First-principles data

- Ru (P63/mmc), free-standing 1.17 nm thick (10-10) film, 10 atomic layers, both faces Ru-terminated and cut 0.78 Å above the next layer, with 8.7 Cl atoms/nm² adsorbed in an ordered layer on the top face: PBEsol on rescaled r2SCAN geometries (remark: not checked against measurements; the adsorbed atoms are so close that they probably repel and overlap) surface binding energy per adsorbed Cl atom with respect to ½ Cl2 (negative if favourable, not ZPE-corrected) -1.75 eV
- Co (P63/mmc), free-standing 0.79 nm thick (0001) film, 4 atomic layers, with 9.6 Cl atoms/nm² adsorbed in an ordered layer on the top face: GGA-PBEsol (remark: not checked against measurements; the adsorbed atoms are so close that they probably repel and overlap) surface binding energy per adsorbed Cl atom with respect to ½ Cl2 (negative if favourable, not ZPE-corrected) -1.15 eV
- MoSi2 (I4/mmm, #139), suspended (110)-oriented film, 1.13 nm in thickness,, 5 atomic layers thick, top surface covered by an ordered chlorine overlayer at 5.6 atoms nm⁻²: RPBE on rescaled r2SCAN geometries (remark: not checked against measurements) surface binding energy per adsorbed Cl atom with respect to ½ Cl2 (negative if favourable, not ZPE-corrected) -1.73 eV